Calculated properties

the reaction AlH2(dmap)* → AlH2* + dmap* on Al/Cu-terminated θ-CuAl2(101) (dmap: 1-dimethylamino-2-propoxide) was studied in harmonic transition-state theory on RPBE//rev-vdW-DF2 (remark: a bond is so stretched that an adsorbate may be little more than its pieces; the barrier may be far too high, as the path may not begin at the reactant's lowest pose; DFT didn't follow the whole path), where its lg(k_fwd/s⁻¹) at 200 °C equals 2.6, its lg(k_fwd/s⁻¹) at 300 °C equals 4.4 and its lg(k_fwd/s⁻¹) at 400 °C equals 5.7.

An O_i center in polar orthorhombic hafnium dioxide (#29) (total spin moment of 0 μB in the +2 charge state and 1 μB in the +1 charge state, with a metastable structure in the +2 charge state) was studied in DD-r²SCAN (remark: a lower electronic state was found; one charge is never the lowest (negative U); such values missed their lab check), where its vertical emission energy for recombination of a conduction band electron with the defect in charge state +2 equals 1.87 eV and its E_opt (vertical), hole photoionization to the valence band from charge +2 equals 5.01 eV.

The band of the Hf-Cl stretch of Cl bonded to Hf and W (one mode per cell) at the reacting site after the step HfCl4 → HfCl3* + Cl* on bare W(110) surface (simulation cell of 1.1 nm²) was studied in r²SCAN+rVV10 (remark: not checked against measurements; the product may have lower forms), where its integrated IR absorption intensity per cell, polarised along the surface normal equals 2.3 km/mol.

the homogeneous gas-phase protolytic reaction between WHCl5 and H2 producing WH2Cl4 and HCl was studied in transition-state theory with Eckart tunneling on CCSD(T)//ωB97X-D3(BJ) (remark: the same calculation in ωB97M-V missed its lab check on rates; a lower saddle may exist; its basis overbinds saddles with such heavy atoms, so the barrier is probably too low), where its log₁₀[k∞(100 °C)/(cm³ molec⁻¹ s⁻¹)] equals -24.9, its log₁₀[k∞(200 °C)/(cm³ molec⁻¹ s⁻¹)] equals -22.2, its log₁₀[k∞(300 °C)/(cm³ molec⁻¹ s⁻¹)] equals -20.4 and its log₁₀[k∞(400 °C)/(cm³ molec⁻¹ s⁻¹)] equals -19.1.

An O atom (bonded to 1 In, 1 Ga and 1 Zn; 3.94 Å from the defect) at an O vacancy with two H 2.2 and 4.7 Å away (charge +2; as one H on metal and a hydroxyl; the missing O was bonded to 2 In, 1 Ga and 1 Zn; the metals nearest to the vacant site are Zn at 2.0 Å, Ga at 2.1 Å, In at 2.5 Å, In at 2.9 Å and Ga at 3.2 Å) in amorphous In-Ga-Zn-O (In:Ga:Zn = 1:2:1) was studied in HSE06 on r²SCAN geometries (remark: such values missed their lab check; a learned potential made the glass), where its ¹⁷O quadrupolar coupling constant C_Q equals 4.85 MHz.

Bi on Al's site in α-Al2O3 (R-3c) (charge -1, spin 1/2, about C3 symmetry, nucleus: Al with 6 O at 1.91 to 1.93 Å, 3.12 Å from the atom with the most spin) was studied in r²SCAN on HSE06 geometries (remark: the isotropic part lacks core polarization), where its a_iso(²⁷Al) equals -5.72 MHz and its ²⁷Al dipolar hyperfine coupling b (A∥ = a_iso + 2b) equals 0.44 MHz.

Within PW6B95-D3(BJ)//ωB97X-D3(BJ), the insertion reaction IrCl3 + SiF2 → Ir(SiClF2)Cl2 in the gas phase (remark: the same calculation in ωB97M-V missed its lab check on transition metals' reaction enthalpies; strong spin-orbit coupling is left out) is found to have a 298 K reaction enthalpy of -312.5 kJ/mol.

Within RPBE, Pt segregated at the Σ7 (21-30)[0001] symmetric tilt grain boundary in hcp Ru (one solute per 0.61 nm² of boundary area) (remark: only its sign in r2SCAN was checked against measurements; the host has moments that may be an artifact) is found to have a Rice-Wang change in work of separation per solute atom, solute left in its as-cleaved position (negative if embrittling) of -0.25 eV.

IrCl3* on NH-precovered Ir(111), 7.8 NH nm⁻² (A = 1.03 nm²) was studied in r²SCAN+rVV10//rev-vdW-DF2 (remark: the same calculation in rev-vdW-DF2 missed its lab check on clean surfaces; the layer rearranges into a higher form than its reference, and a lower one may exist; an adsorbed state may be short-lived; the layer has a lower arrangement that the search missed), where its surface binding energy of the adsorbate, Eb (negative if bound) equals -4.50 eV.

A Pt_Y center in trigonal yttrium oxide fluoride was studied in r²SCAN with HSE06 band edges (remark: a further charge may be stable; the carriers may be the host's own; a charge may not be stable), where its maximum stable charge state, q_max equals 3 e.

Within HSE06//r²SCAN+rVV10, the reaction N(surface) + 3 HF(g) → 3 F(surface) + NH3(g) on (10-10) surface of AlN, capped with one F per top-layer Al and one H per top-layer N, after removal of 2.2 N per nm² with 3 F put in place of each (cell area 0.93 nm²) (remark: not checked against measurements; a rebuilt layer, which a real surface needn't reach) is found to have a mean reaction energy between zero coverage and this coverage of -2.55 eV and an average reaction energy from 1.1 per nm² to this coverage of -3.13 eV.

An Ir_Al center in cubic ordered In0.25Al0.75P (#215) (alloy with ordered site occupancies) was studied in r²SCAN with HSE06 band edges (remark: such peaks were too low in GaN), where its PL peak position for radiative electron capture by the +1 charge state equals 1.29 eV.

Within rev-vdW-DF2, the reaction Rh(CH2CHCH2)3* + O* → Rh(CH2CHCH2)2* + CH2CHCH2O* on Rh(111) precovered with 5.7 CO per nm² (1.57 nm² cell) (remark: this method missed its lab check on clean surfaces' barriers; an adsorbed state may be short-lived; the barrier may be too low, as DFT didn't follow the whole path; DFT didn't follow the whole path) is found to have an ETS − EIS, with the reactants adsorbed separately as the initial state of 1.55 eV.

Cu on Ga's site in Ga3AlP4 (P-43m) (an ordered alloy) was studied in hybrid DFT (HSE06) (remark: this method missed its lab check on levels), where its spectral width of the emission at T = 300 K (e⁻ capture, initial q = -1) equals 0.23 eV.

The band of the C-C stretch of CH3 bonded to C (mixed with the rock of CH3 bonded to C; skeletal bend at S bonded to C and three Mo; one mode per cell) at the reacting site after the step EtSH → SEt* + H* (EtSH dissociates at a bond to H) on bare Mo(110) surface (simulation cell of 1.1 nm²) was studied in r²SCAN+rVV10 (remark: not checked against measurements; the product may have lower forms), where its integrated IR absorption intensity per cell, polarised along the surface normal equals 1.2 km/mol.

Within HSE06 ΔSCF on r²SCAN geometries, an O atom (neighbours Ga at 1.83 Å (which has 4 O), Ga at 1.84 Å (4 O), Zn at 1.97 Å (3 O); 3.55 Å from the defect) at an O vacancy with one H 2.8 Å away (charge -1; as H on metal; the missing O was bonded to 2 Ga and 1 Zn; the metals nearest to the vacant site are Ga at 1.5 Å, Zn at 1.9 Å, Ga at 2.1 Å, Zn at 3.3 Å and Ga at 3.4 Å) in amorphous Ga-Zn oxide (Ga:Zn = 1:1) (remark: not checked against measurements; a learned potential made the glass; metals trap two of the electrons; without the cell's charged background, about 0.2 eV higher per unit of positive charge) is found to have an oxygen 1s core-level binding energy minus its mean value in the film without defects of 0.01 eV.

A C atom (bonded to O and Ni) of intact adsorbed Ni(CO)4 on bare NiSi(010), in the setting Pnma, whose b is the shortest axis (coverage 0.89 per nm²) was studied in RPBE ΔSCF on r²SCAN+rVV10 geometries (remark: not checked against measurements; the thin slab distorts; the surface is metastable, as it has a lower form; partly dissociated, with a bond stretched by over 18%; at best metastable, as a reacted form is lower), where its C 1s CLS with the bare substrate's work function added, vs. gaseous Ni(CO)4 (C site bonded to O and Ni) equals -2.94 eV.

MoCl5 adsorbed on bare β-Si3N4(0001) (coverage 0.67 per nm², reacted: split into MoCl3 (on N and Si) and 2 × Cl (on Si), 2 Mo-Cl bonds opened) was studied in rev-vdW-DF2//r²SCAN+rVV10 (remark: not checked against measurements; the surface is metastable, as it has a lower form; other products may be lower), where its reactive chemisorption energy, gas-phase reference (negative = exothermic) equals -7.00 eV.

The reaction In(CH3)3(g) → In(CH3)2* + CH3* (dissociative adsorption) at two bonded surface atoms (bare Ge and bare Ge) on otherwise H-saturated Ge(110) (surface supercell of 1.36 nm²) was studied in rev-vdW-DF2//r²SCAN+rVV10 (remark: r2SCAN+rVV10 missed its lab check on barriers), where its activation barrier relative to the adsorbed state equals 0.17 eV, its saddle-point energy relative to the separated reactants equals -0.40 eV, its backward reaction barrier equals 1.68 eV and its overall barrier height, largest energy difference between any state and a later, higher one equals 0.17 eV.

An O atom (bonded to 4 In; 3.50 Å from the defect) (the higher in coupling of 2 such) at an O vacancy (charge +2; the missing O was bonded to 3 In; nearest metals In at 2.2 Å, In at 2.3 Å, In at 2.4 Å, In at 3.1 Å and In at 3.2 Å) in amorphous In2O3 (a-In2O3) was studied in LAK on r²SCAN geometries (remark: such values missed their lab check; a learned potential made the glass; the sign means little, as η is near 1), where its ¹⁷O quadrupolar coupling constant C_Q equals -1.71 MHz.

Within ωB97M-V/SMD//B3LYP-D4, the fourth transition state in the aqueous cleavage of the Si-O bond of SiF3-OHf(OH)3 (a cluster model of a silicate of Hf) by OH⁻ (3 further explicit waters, etchant at 1 mol/L, associative path; at this point: Si-O breaks) is found to have a Wiberg bond index of the Si–O bond to the leaving group of 0.06, an intrinsic atomic orbital (IAO) charge on the Si center of 1.99 e and an IAO-derived partial atomic charge on the O being displaced of -0.90 e.

A Cl atom (in BCl2; bonded to B; one of 2 alike) of reacted BCl3 (split into CH3BCl2 (with CH3 from the slab, with no bond to the surface) and Cl (on Si)) on amorphous SiO2 with 2.1 OSiMe3 and 2.1 OH per nm² (coverage 0.69 per nm²) was studied in PBEsol ΔSCF on r²SCAN+rVV10 geometries (remark: not checked against measurements; one small patch, and a learned potential made the glass; the surface is metastable, as it has a lower form; other products may be lower), where its Cl 2p3/2 BE shift (reference: Cl attached to B in BCl3 vapor) equals -1.83 eV.

Within CCSD(T)//ωB97X-D3(BJ), the vapor-phase conversion of RuO(CH3)2F2 and Al(CH3)3 into RuO(CH3)3F and Al(CH3)2F by exchange of ligands (remark: not checked against measurements) is found to have a 298 K reaction enthalpy of -175.7 kJ/mol.

Within ωB97X-D3(BJ), the gas-phase TS for protolytic formation of MoO2(OH)2 from MoO2(OH)Cl and H2O with release of HCl (on the singlet potential energy surface) is found to have a breaking Mo–Cl bond length of 2.83 Å, a Mayer bond order for the Mo-Cl bond being cleaved of 0.41, a breaking H–O bond length of 1.26 Å, a Mayer bond order for the H-O bond being cleaved of 0.35, a distance between the Mo and O atoms of the bond being made of 2.01 Å and a Mayer bond order of the incipient Mo···O bond of 0.62.

Vanadium in an interstitial position in zincblende Si0.5Ge0.5 (an ordered alloy, charge +2, spin 3/2, about Td symmetry, nucleus: Si with 4 Ge at 2.39 to 2.47 Å and 1 V at 2.51 Å, 2.51 Å from the atom with the most spin, mean of 4 alike) was studied in hybrid DFT (HSE06), where its ∫(ρ↑ − ρ↓) dV over the atom's Voronoi cell equals 0.012 electrons, its s-orbital spin population in the atom's PAW sphere equals -0.006 electrons, its atomic p spin population ρp (PAW sphere) equals -0.018 electrons and its d-orbital spin population in the atom's PAW sphere equals 0.010 electrons.

An O atom (bonded to 2 In and 1 Ga; 3.69 Å from the defect) at an O vacancy with one H 2.1 Å away (charge -1; as H on metal; the missing O was bonded to 2 Ga and 1 Zn; the metals nearest to the vacant site are Ga at 1.4 Å, Ga at 1.4 Å, Zn at 1.9 Å, Ga at 3.8 Å and In at 3.8 Å) in InGaZnO4 (amorphous, low density, 5.24 g/cm³) was studied in DFT (r2SCAN) (remark: not checked against measurements; a learned potential made the glass; metals trap two of the electrons, and in HSE06 such forms are almost never as stable as charge +1; without the cell's charged background, about 0.2 eV higher per unit of positive charge; with the core hole its sign may differ), where its initial-state chemical shift of the O 1s binding energy from its mean in the defect-free film equals 0.24 eV and its initial-state O 1s core-level binding energy shift relative to the same atom in the defect-free structure equals -0.07 eV.

An O atom (neighbours Zn at 1.96 Å (which has 5 O), In at 2.07 Å (5 O), In at 2.25 Å (6 O), In at 2.30 Å (6 O)) in amorphous In-Zn oxide (In:Zn = 2:1) (defect-free, quenched sample 5, 1 eV broadening, energy scale calibrated to ZnO's measured peak) was studied in r²SCAN with a full core hole (remark: not checked against measurements; a learned potential made the glass), where its oxygen K-edge photoabsorption cross section at peak 1 of 4 equals 0.93 Mb, its O K-edge absorption cross section at the 2nd of 4 peaks equals 0.71 Mb, its σ_peak (O K-edge XAS, peak 3 of 4) equals 0.41 Mb and its σ_peak (O K-edge, peak 4 of 4) equals 0.38 Mb.

Within r²SCAN-D4/SMD//B3LYP-D4, the Si–C bond-breaking reaction between H2O and the organosilicate low-k model compound SiF3-CH3 in the aqueous phase (1 additional explicit water molecule(s), neat water, associative pathway) (remark: this method missed its lab check) is found to have a largest free energy barrier at 25 °C measured from the reactants or any preceding minimum of 144.0 kJ/mol and a decadic logarithm of the Eyring–Polanyi rate per bond in s⁻¹ at 25 °C in neat water of -12.4.

A surface O atom (bonded to Ti, and to Si of the adsorbate; accepting an H bond from O; 0.1 Å above the adsorbate-free surface's top heavy atom) beside the adsorbed product of the step O-H* + Si2Cl6 → O-Si(SiCl3)Cl2* + HCl (SiCl3 = trichlorosilyl) on hydroxylated anatase TiO2(001) surface (4.7 terminal OH/nm²) (areal coverage of 0.78 per square nanometer) was studied in r²SCAN ΔSCF on r²SCAN+rVV10 geometries (remark: its lab check passed, but had no case like this; the real surface's full reconstruction is left out; the product may have lower forms), where its O 1s BE (vs. E_vac of the adsorbate-free surface, one-point calibration to experiment) equals 536.72 eV, its O 1s BE shift from the substrate signal equals 1.07 eV, its O 1s BE shift from the substrate line (initial-state part only) equals 0.17 eV and its final-state relaxation term in BE(O 1s) − BE(substrate O 1s) equals 0.90 eV.

Within CCSD(T)//ωB97X-D3(BJ), PF3⁻ formation from Ni(CO)(PF3) by gas-phase DEA with loss of neutral Ni(CO) (remark: not checked against measurements; some of this molecule's thresholds have a large triples correction) is found to have a 0 K thermochemical limit for the reaction of 2.06 eV.

The 108 O atoms in amorphous In-Ga oxide (In:Ga = 1:5) (defect-free, quenched sample 3) was studied in DFT (r2SCAN) (remark: not checked against measurements; a learned potential made the glass), where its mean initial-state 1s binding energy of the 3 O atoms bound to 2 Ga minus that of all O atoms equals -0.97 eV, its mean initial-state 1s binding energy of the 53 O atoms bound to 3 Ga minus that of all O atoms equals 0.15 eV, its initial-state ΔBE(O 1s), avg. of the 6 atoms bonded to 2 In + 1 Ga vs. avg. of all O equals -0.27 eV, its initial-state ΔBE(O 1s), avg. of the 3 atoms bonded to 2 In + 2 Ga vs. avg. of all O equals 0.10 eV and its initial-state ΔBE(O 1s), avg. of the 37 atoms bonded to 1 In + 2 Ga vs. avg. of all O equals -0.09 eV.

Within HSE06-D3(BJ)//r²SCAN+rVV10, the etch step HBr(g) → Br (on 1 Zr) + H (on 1 O) (HBr splitting its H-Br bond, starting over Zr and O) on hydroxylated monoclinic ZrO2(-111), with 2.3 terminal OH, 2.3 bridging OH and 2.3 H2O per nm² (1.33 nm² cell) (remark: not checked against measurements) is found to have an adsorption energy ΔE_ads of the unreacted species (more negative = more strongly bound) of -0.47 eV, a product energy minus the sum of the isolated reactant energies of -1.84 eV and an energy change for the same dissociation from isolated reactants to the lowest-energy product found, in any bonding arrangement of -1.89 eV.